{"compound": "Hg2Mn2SeTe3", "space_group": "P3m1", "method": "PBE", "magnetization M [μB/atom]": 0.71}
{"compound": "Ta2NbC3", "space_group": "P-3m1", "method": "r2SCAN", "elastic stiffness constant C33 [GPa]": 580.5, "elastic stiffness constant C44 [GPa]": 257.2, "ν_H": 0.221, "aggregate compressional wave velocity V_P [km s⁻¹]": 7.196, "shear sound speed (polycrystalline) [km s⁻¹]": 4.308, "θ_D from the mean sound velocity [K]": 635.1}